First-principles data

Crystal	Symmetry	Theory	Result
C₂H₄Ba₂F₂O₆S₂	P2₁/c	r2SCAN+rVV10	occupation n_2p per O atom 4.9; occupied O 2p band center relative to the valence band maximum -2.43 eV; occupation n_3p per S atom 1.5; occupied S 3p band center relative to the valence band maximum -6.05 eV; occupation n_2p per F atom 5.8; occupied F 2p band center relative to the valence band maximum -1.83 eV
Sc₂FePt	P4/mmm	DFT-r2SCAN	occupation n_3d per Sc atom 1.9; Sc 3d-band center vs. EF (occupied states) -2.12 eV; occupation n_3d per Fe atom 6.8; Fe 3d-band center vs. EF (occupied states) -2.09 eV; occupation n_5d per Pt atom 9.0; Pt 5d-band center vs. EF (occupied states) -3.79 eV